Simulation summary

Compound; System; Functional; Remark; Result
amorphous Al2O3 surface of 7.2 OH/nm² carrying the O-WF5* product of the WF6 step O-H* + WF6 → O-WF5* + HF; reaction WF5* + H2 → WHF4* + HF, 1.11 nm² periodic slab model; r²SCAN+rVV10; "one patch of a glass that a learned potential made; the precursor's own reaction is doubtful; the slab has a lower form"; "Bader charge on the reacting W atom in the transition state 3.25 e; Bader charge on the reacting F atom in the transition state -0.68 e"
reaction Ni(Cp)* → Ni* + (Cp)* on Al/Ni-terminated NiAl(110) precovered with 12.8 Al per nm²; periodic surface cell of 0.94 square nanometres; harmonic transition-state theory on RPBE//rev-vdW-DF2; "the barrier may be too high, as the path starts above the reactants' lowest state; the saddle is mainly another motion than the bond's breaking"; "log10 of the forward rate coefficient in s⁻¹ at 200 °C 2.7; log10 of the forward rate coefficient in s⁻¹ at 300 °C 4.6; log10 of the forward rate coefficient in s⁻¹ at 400 °C 5.9"
3C-SiC; K incorporated on the C sublattice, q = +3, defect density 1×10²⁰ cm⁻³, RTA at 300 K, without phonon-carrier scattering; HSE06 (partly with r²SCAN force constants) + T-matrix and Boltzmann transport; "the same calculation in r2SCAN missed its lab check on dopants that give free carriers; the defect's scattering is probably a little low; may not be converged in the phonon mesh; from a small supercell, whose images affect the defect strongly"; "vibrational frequency below which modes carry 50% of the phonon heat flux 2.1 THz; MFP below which phonons contribute 50% of the lattice thermal conductivity 1600 nm"
rutile TiO2 with 1 Mg_Ti and 1 V_O per 8-f.u. cell; SnO2-clamped (101) epitaxial film, most stable arrangement identified, space group P1, ideal rutile axis convention, fixed-strain monodomain values at 0 K; DFT (LDA); "the same calculation in r2SCAN+rVV10 missed its lab check; for one orientation of the dopants; seems to include a switch that may be irreversible; the cell is polar, so this may be a frozen ferroelectric's response; r2SCAN+rVV10 missed a lab check of how strain shifts anatase's soft mode; undoped rutile TiO2 comes out much too soft"; "induced polarization along the film normal at E = 1 MV/cm (softer bias polarity) 13.99 μC cm⁻²; electrostatic energy density stored at 1 MV/cm in the dielectrically softer direction along the film normal 6.06 J/cm³"
reaction Ir(MeCp)(cod)* → Ir(cod)* + (MeCp)* on Ir(111) precovered with 0.6 (MeCp) per nm²; 1.61 nm² cell, cod: 1,5-cyclooctadiene; r²SCAN+rVV10//rev-vdW-DF2; "the same calculation in rev-vdW-DF2 missed its lab check on clean surfaces' barriers; any barrier to entering the layer is left out; the saddle is mainly another motion than the bond's breaking"; E_TS − E(gas-phase reactant) -0.40 eV
gas-phase dissociation MnCp(OH)⁻ → MnCp + OH⁻; -; ωB97M-V//ωB97X-D3(BJ); not checked against measurements; E_diss at 0 K 2.94 eV
gas-phase ion-pair formation e⁻ + MoCpMe2 → MoMe2⁺ + Cp⁻ + e⁻; -; r²SCAN-D4//ωB97X-D3(BJ); "not checked against measurements; a ground state's spin is unsure"; reaction threshold energy from thermochemistry at 0 K 8.86 eV
RhHCl2/Rh(111); -; rev-vdW-DF2; this method missed its lab check; formation energy relative to Rh(s), HCl(g) and H2(g) -1.64 eV
exchange reaction SiBr4(g) + SiH2Cl2(g) → SiBr3Cl(g) + SiH2BrCl(g); -; ωB97X-D3(BJ); -; "ΔS_rxn at 298 K and 1 bar 18.9 J/(mol K); ΔZPE of reaction 0.1 kJ/mol"
aqueous-phase reaction of NH3 with Si(OH)3-SiH3 (Si cluster model) that breaks the Si-Si bond; microsolvated by 3 extra waters, 1 mol/L etchant, associative route; r²SCAN-D4/SMD//B3LYP-D4; "this method missed its lab check; the change with temperature is unreliable"; log10 of the per-bond transition state theory rate in s⁻¹ at 80 °C in 1 M etchant -3.0
H2PO4⁻-promoted Si–O bond hydrolysis of the SiO2 cluster model Si(OH)F2-OSiH3 in water; microsolvated by 3 extra waters, 1 mol/L etchant, associative route; ωB97M-V/SMD//B3LYP-D4; this method missed its lab check; "gas-phase electronic energy component of the Gibbs free energy of activation at 25 °C -95.7 kJ/mol; continuum solvation component of the Gibbs free energy barrier at 25 °C 69.3 kJ/mol; ZPE part of the Gibbs barrier (25 °C) 6.1 kJ/mol; ΔH_therm contribution to ΔG‡(25 °C) -2.1 kJ/mol; entropy term (-TΔS) of the free energy barrier at 25 °C 58.0 kJ/mol"
a-Si3N4 slab terminated by NH2 (4.3 nm⁻²) and NH (4.3 nm⁻²); "reaction N-H* + HfCp(NMe2)3 → N-Hf(C5H5)(NMe2)2* + HNMe2 (HfCp(NMe2)3 = (cyclopentadienyl)tris(dimethylamido)hafnium) at a full inhibitor layer of CF3COOH (bound by CF3COOH + NH2* → C2O2F3* + NH3; 3.4 per nm²), at a gas pressure of 10 Pa, in a 1.16 nm² simulation cell"; transition-state theory on rev-vdW-DF2//r²SCAN+rVV10; "not checked against measurements; from a constrained structure, not a true saddle; its edge-sharing tetrahedra may be unusually reactive; one patch of a glass that a learned potential made; the slab has a lower form; with estimated vibrations"; "Arrhenius activation energy at 250 °C, relative to the adsorbed state 2.69 eV; common logarithm of the forward reaction rate coefficient (per second, from the adsorbed state) at 250 °C -14.9; log10 of the reactive sticking coefficient at 250 °C -29.5"